the gas-phase protolysis TaCp(CO)4 + CH3OH → Ta(CH3O)(CO)4 + CpH by ωB97X-D3(BJ) → length of the first reactant's tantalum–carbon bond undergoing reaction 2.39 Å, MBO of the reacting Ta–C bond in reactant 1 1.89, Hirshfeld charge of Ta in the first reactant 0.17 e, bond distance d(H–O) (reactant 2, reacting bond) 0.96 Å, H–O Mayer bond order in the second reactant (reacting bond) 0.98
amorphous In-Ga-Zn oxide (In:Ga:Zn = 2:3:1), O atom (bonded to 3 Ga; 2.87 Å from the defect) at interstitial H (charge -1; as H on metal; nearest metals Ga at 1.5 Å, Ga at 2.4 Å, Ga at 2.8 Å, Ga at 3.1 Å and Ga at 3.3 Å) by DFT (r2SCAN) (remark: not checked against measurements; a learned potential made the glass; usually not the lowest form at this charge; includes a lasting rearrangement of the glass; without the cell's charged background, about 0.2 eV higher per unit of positive charge; with the core hole its sign may differ) → initial-state contribution to the O 1s binding energy shift from the average over O atoms in the defect-free film 0.44 eV, ΔEB(O 1s, initial state) with respect to the same site in the defect-free cell -0.34 eV
wurtzite gallium(III) nitride, substitutional silicon on the gallium site paired with substitutional calcium on the gallium site, net magnetization 1 μB (q = +1), 0 μB (q = 0) by HISS → ΔQ (+1/0) 2.00 amu^½ Å, maximum displacement of any atom between the q = +1 and q = 0 geometries 0.13 Å
α-cristobalite SiO2(101) with 4.9 Q3 silanols (single Si-OH) per nm², reaction O-Ni(acac)* + H2S → O-Ni(SH)* + Hacac (co-reactant's ligand exchange; following O-H* + Ni(acac)2 → O-Ni(acac)* + Hacac; the grafted Ni is bonded to one O and one OH of the surface), 1.63 nm² slab cell by HSE06-D3(BJ)//r2SCAN+rVV10 (remark: r2SCAN+rVV10 missed its lab check on barriers) → barrier height referenced to the adsorbed state 0.40 eV, TS energy vs. separated reactants -0.13 eV, ΔE‡_rev (adsorbed products) 0.16 eV, max(Ej − Ei) over all states i and later states j of the reaction path, including the desorbed state 1.33 eV
alpha-aluminum oxide in #167, substitutional yttrium on the aluminum site paired with substitutional nitrogen on the oxygen site, charge 0, spin 1/2, about C1 symmetry, nucleus: Al with 5 O at 1.83 to 1.99 Å and 1 N at 1.92 Å, 1.92 Å from the atom with the most spin by PBEsol on HSE06 geometries (remark: the isotropic part lacks core polarization) → isotropic component of the aluminum-27 hyperfine interaction -23.8 MHz, ²⁷Al anisotropic hyperfine constant b (A∥ = a + 2b) 1.21 MHz
Ti2CN in #141, gold diffusing by the vacancy mechanism, alloy with ordered site occupancy, diffusing atom at a Ti lattice site, forming a pair with a missing Ti atom by DFT (r2SCAN) → Q_Bader(Au), lowest-energy state -0.37 e, magnetic moment of Au in the lowest-energy state 0 Bohr magnetons, ΔV_rel (ground state) 4.7 Å3, minimum Au-C distance in the ground state 2.26 Å, minimum Au-N distance in the ground state 2.41 Å, minimum Au-Ti distance in the ground state 2.62 Å
Pca2_1 ZrO2 (111) slab in vacuum (6 cation layers), c as the polar axis, per 1×2 cell of area 92 Å²: 2 La replacing Zr in the innermost layers, 1 O missing, negative surface decorated with 2 H⁺ and positive surface with as many OH⁻ by r2SCAN+rVV10 (remark: not checked against measurements; sensitive to the arrangement of H; its sign can depend on which middle layer the dopants took) → doping-induced change in the vacuum level difference (positive polar surface minus negative polar surface) -0.79 eV
rutile stannic oxide in #136, substitutional platinum on the tin site, net magnetization 1 μB (q = +1), 0 μB (q = 0) by DFT (r2SCAN) → ΔQ (+1/0) 1.12 amu^½ Å, maximum displacement of any atom between the q = +1 and q = 0 geometries 0.06 Å
[Co(C3H2O4)2(H2O)2]- in aqueous media, octahedral, singlet, ligand bound by 4 carboxyl O; ligand, in any protonation state: malonate by B3LYP-D4/C-PCM with no outer waters → r(O–H) for the most positive H 0.973 Å, zero-point energy 426.5 kJ mol⁻¹, cobalt coordination number (CN) 6
titanium monosilicide in #62, antisite disorder, Bragg–Williams S = 0.90 (1 perfect order, 0 complete disorder), ferromagnetic initial moments, no thermal vibrations, orientationally averaged, spin-up and spin-down channels conducting in parallel by PBEsol + Kubo-Greenwood (remark: not checked against measurements; spin mixing could raise it; may be somewhat high, as the method gives the perfect crystal a resistivity too; the host has few or slow carriers, so it may be off severalfold; relaxed without spin) → electrical resistivity in the T → 0 limit 167 μΩ cm
amorphous indium gallium oxide with an atomic In:Ga ratio of 3:1, In atom (bonded to 5 O and 1 H; to 5 O without the defect; 1.88 Å from the defect) at interstitial H (charge -1; as H on metal; nearest metals In at 1.8 Å, In at 1.9 Å, In at 3.0 Å, In at 3.1 Å and In at 3.1 Å) by DFT (r2SCAN) (remark: not checked against measurements; a learned potential made the glass; usually not the lowest form at this charge; without the cell's charged background, about 0.2 eV higher per unit of positive charge; with the core hole its sign may differ) → initial-state contribution to the In 1s binding energy shift from the average over In atoms in the defect-free film -0.15 eV, ΔEB(In 1s, initial state) with respect to the same site in the defect-free cell -0.27 eV
amorphous-phase Ga2O3, O atom (neighbours Ga at 1.81 Å (which has 4 O), Ga at 1.84 Å (4 O), Ga at 2.16 Å (5 O)), undefected host, quenched structure no. 7, broadening width 1 eV, energies corrected to reproduce the experimental peak in ZnO by r2SCAN with a full core hole (remark: not checked against measurements; a learned potential made the glass) → O K-edge XAS peak cross-section (1st of 3 peaks) 1.05 Mb, X-ray absorption cross-section σ at the 2nd of 3 O K-edge peaks 0.89 Mb, oxygen K-edge X-ray absorption cross section at peak 3 of 3 0.45 Mb